Calculated properties

compound  space group  case  method  result
SrPt4Ge12  Im-3  Si_Ge center, 4.17% Si  DFT (r2SCAN)  density of states within about 0.4 eV of the Fermi energy 0.474 states/eV per atom
Ti3Ru2NiGa2Al  Amm2  -  DFT-PBEsol  mean atomic volume 14.3 Å³ per atom
CrSCl  Pmmn  sheet, 2 layers  HLE17  conduction band minimum below the vacuum level 8.34 eV
V3Zn2N  P4132  neutral Zn_V center, 24-atom cell  hybrid DFT (HSE06)  computed gap between the highest occupied and lowest unoccupied levels 0.000 eV
Y2NiGe (010)  P21/m  6.1 Å film  DFT (r2SCAN)  surface energy 1.41 J m⁻²
Fe2CoAl  F-43m  Si_Al center, 1 in 8  DFT (r2SCAN)  density of states within about 0.4 eV of the Fermi energy 0.745 states/eV per atom; DOS spin polarization near EF -51.42 %; net spin magnetic moment per cell 48.57 μB; largest on-site spin moment 2.826 μB
Y2CS  R-3m  neutral S_i center, 28-atom cell, from the pure elements  DFT (r2SCAN)  E_f 1.30 eV
K4MnCl6  Im-3m  S_Cl center, 1 in 18  DFT (r2SCAN)  substitution energy 2.51 eV